When neutral antisite Cd on the Te sublattice (next to 1 Cd and 3 Mg) in Cd3Mg2Se3Te2 in #8 (calculated in a cell of 30 atoms) is calculated with vdW-DF-C09, the theoretical gap between filled and empty levels is 0.000 eV.
When a substitutional N impurity at the O site in KO2Rh in #166 (doped with 12.5% nitrogen) is calculated with LAK, the theoretical gap between filled and empty levels is 0.533 eV.
We ran DFT-HSE06 on a neutral P interstitial in MgO10P2V2 in #12 (calculated in a cell of 30 atoms) and found that its theoretical gap between filled and empty levels is 0.000 eV, its net spin moment of the cell is 7 μB and its largest spin moment on one atom is 1.965 μB.
We ran r2SCAN0 on a substitutional In impurity at the Sn site in cadmium metastannate (CdSnO3) in #11 (1/6 substitution) and found that its theoretical gap between filled and empty levels is 1.627 eV, its net spin moment of the cell is 1 μB and its largest spin moment on one atom is 0.696 μB.
When a neutral Mg vacancy defect in Li2MgSi in #216 (calculated in a cell of 64 atoms) is calculated with DFT-PBEsol (remark: doubtful: the moment doesn't fit the electron count, so bands are partly filled on this k-mesh), the theoretical gap between filled and empty levels is 0.000 eV.
When a substitutional Au impurity at the W site in scheelite calcium tungstate (1/8 substitution) is calculated with HISS, the theoretical gap between filled and empty levels is 0.813 eV, the net spin moment of the cell is 3 μB and the largest spin moment on one atom is 0.545 μB.
When a substitutional Cu impurity at the Si site in epsilon-iron monosilicide (1/16 substitution) is calculated with DFT-r2SCAN (remark: doubtful: the moment doesn't fit the electron count, so bands are partly filled on this k-mesh), the theoretical gap between filled and empty levels is 0.000 eV.
When a substitutional Cr impurity at the Pd site (site 2 of 3) in vysotskite (palladium sulfide) (1/16 substitution) is calculated with DFT-r2SCAN, the theoretical gap between filled and empty levels is 0.132 eV.